- the fcc Cu(111) / L12 Al3Zr(111) junction, listed from the bottom up, matched at 16:3 surface cells, strained by up to 0.5%, each crystal's close-packed rows turned from the last one's by 30°: DFT (r2SCAN) (remark: an idealized interface) interlayer spacing between the lower Cu and the upper Al$_3$Zr 2.26 Å, shortest cross-interface Cu-Al distance, bottom Cu to top Al$_3$Zr 2.39 Å, shortest cross-interface Cu-Zr distance, bottom Cu to top Al$_3$Zr 2.60 Å
- bcc Mo(110) / Ca-terminated CrB-type CaSi(010) junction, listed from the bottom up, matched at 15:6 surface cells, strained by up to 0.5%, each crystal's close-packed rows turned from the last one's by 19°: DFT (r2SCAN) (remark: an idealized interface; a lower structure may exist) interlayer spacing between the lower Mo and the upper CaSi 2.73 Å, shortest cross-interface Mo-Si distance, bottom Mo to top CaSi 2.44 Å, shortest cross-interface Mo-Ca distance, bottom Mo to top CaSi 2.92 Å
- C40 VSi2(0001) / 7 atomic planes of Ta-terminated rock-salt TaN(111) / C40 VSi2(0001) junction, listed from the bottom up, matched at 3:7:3 surface cells, strained by up to 3.1%, each crystal's close-packed rows turned from the last one's by 18° then 18°: DFT (r2SCAN) (remark: an idealized interface) out-of-plane separation Δz between the adjoining surfaces of TaN and the lower VSi$_2$ 2.25 Å, minimum Si-N distance at the interface between the lower VSi$_2$ and the TaN 3.56 Å, minimum Si-Ta distance at the interface between the lower VSi$_2$ and the TaN 2.46 Å, minimum V-N distance at the interface between the lower VSi$_2$ and the TaN 3.68 Å, minimum V-Ta distance at the interface between the lower VSi$_2$ and the TaN 2.58 Å
- the B20 CoSi(001) / 4 atomic planes of rock-salt TiN(001) / B20 CoSi(001) junction, listed from the bottom up, matched at 1:2:1 surface cells, strained by up to 2.4%, each crystal's close-packed rows turned from the last one's by 23° then 23°: DFT (r2SCAN) (remark: an idealized interface) interface distance d$_{int}$ between TiN and the top CoSi 2.37 Å, shortest N-Si contact at the top CoSi-on-TiN interface 1.94 Å, shortest N-Co contact at the top CoSi-on-TiN interface 1.98 Å, shortest Ti-Si contact at the top CoSi-on-TiN interface 2.58 Å, shortest Ti-Co contact at the top CoSi-on-TiN interface 2.53 Å
- the hcp Ru(0001) / 7 atomic planes of N-terminated rock-salt TiN(111) / bcc Mo(110) junction, listed from the bottom up, matched at 15:12:14 surface cells, strained by up to 3.8%, each crystal's close-packed rows turned from the last one's by 19° then 0°: DFT (r2SCAN) (remark: an idealized interface) interfacial interlayer distance at the upper TiN/Mo interface 1.22 Å, closest N-Mo approach between the TiN and the upper Mo 2.09 Å, closest Ti-Mo approach between the TiN and the upper Mo 2.87 Å
- rock-salt TiN(001) / L12 Al3Sc(111) junction, listed from the bottom up, matched at 10:3 surface cells, strained by up to 1.8%, close-packed rows parallel: DFT (r2SCAN) (remark: an idealized interface) interlayer spacing (between the lower TiN and the upper Al3Sc) 2.55 Å, shortest N(lower TiN)–Al(upper Al$_3$Sc) interatomic distance 2.06 Å, shortest N(lower TiN)–Sc(upper Al$_3$Sc) interatomic distance 2.33 Å, shortest Ti(lower TiN)–Al(upper Al$_3$Sc) interatomic distance 2.83 Å, shortest Ti(lower TiN)–Sc(upper Al$_3$Sc) interatomic distance 3.04 Å
- the bcc W(110) / 11 atomic planes of N-terminated rock-salt TiN(111) / bcc W(110) junction, listed from the bottom up, matched at 10:9:10 surface cells, strained by up to 1.3%, close-packed rows parallel: DFT (r2SCAN) (remark: an idealized interface) interfacial interlayer distance at the upper TiN/W interface 1.25 Å, closest N-W approach between the TiN and the upper W 2.08 Å, closest Ti-W approach between the TiN and the upper W 2.95 Å
- fcc Ir(111) / one sheet of h-BN / fcc Ir(111) junction, listed from the bottom up, matched at 13:16:13 surface cells, strained by up to 1.2%, each crystal's close-packed rows turned from the last one's by 14° then 14°, the two leads twinned, taking the sheet's zigzag rows: r2SCAN+rVV10 (remark: an idealized interface) interlayer spacing (between the h-BN and the upper Ir) 3.26 Å, shortest B-Ir distance (between the h-BN and the upper Ir) 3.23 Å, shortest N-Ir distance (between the h-BN and the upper Ir) 3.05 Å
- fcc Cu(111) / 1 atomic plane of hcp Ti(0001) / fcc Cu(111) junction, listed from the bottom up, matched at 4:3:4 surface cells, strained by up to 0.4%, each crystal's close-packed rows turned from the last one's by 30° then 30°, the two leads twinned: DFT (r2SCAN) (remark: an idealized interface; a layer is distorted or partly rebuilt) interlayer spacing at the bottom Cu/Ti interface 2.39 Å, shortest Cu–Ti distance across the interface between the lower Cu and the Ti layer 2.58 Å
- CsCl-type NiAl(110) / Si-terminated fluorite CoSi2(111) junction, listed from the bottom up, strained by up to 2.8%, each crystal's close-packed rows turned from the last one's by 9°: DFT (r2SCAN) (remark: an idealized interface) interlayer spacing (between the lower NiAl and the upper CoSi2) 1.94 Å, shortest Al(lower NiAl)–Si(upper CoSi$_2$) interatomic distance 2.43 Å, shortest Al(lower NiAl)–Co(upper CoSi$_2$) interatomic distance 2.59 Å, shortest Ni(lower NiAl)–Si(upper CoSi$_2$) interatomic distance 2.20 Å, shortest Ni(lower NiAl)–Co(upper CoSi$_2$) interatomic distance 2.60 Å
- Al-terminated θ-CuAl2(110) / 4 atomic planes of bcc Ta(110) / Al-terminated θ-CuAl2(110) junction, listed from the bottom up, matched at 4:10:4 surface cells, strained by up to 1.8%, each crystal's close-packed rows turned from the last one's by 3° then 3°: DFT (r2SCAN) (remark: an idealized interface; a layer is distorted or partly rebuilt; a lower structure may exist) interlayer spacing (between the Ta and the upper CuAl2) 1.86 Å, d$_{min}$(Ta–Al) across the Ta/upper CuAl$_2$ interface 2.59 Å, d$_{min}$(Ta–Cu) across the Ta/upper CuAl$_2$ interface 2.79 Å
- CsCl-type RhAl(110) / Si-terminated fluorite NiSi2(111) junction, listed from the bottom up, strained by up to 1.4%, each crystal's close-packed rows turned from the last one's by 9°: DFT (r2SCAN) (remark: an idealized interface) interlayer spacing (between the lower RhAl and the upper NiSi2) 2.08 Å, shortest Al(lower RhAl)–Si(upper NiSi$_2$) interatomic distance 2.41 Å, shortest Al(lower RhAl)–Ni(upper NiSi$_2$) interatomic distance 2.77 Å, shortest Rh(lower RhAl)–Si(upper NiSi$_2$) interatomic distance 2.30 Å, shortest Rh(lower RhAl)–Ni(upper NiSi$_2$) interatomic distance 2.72 Å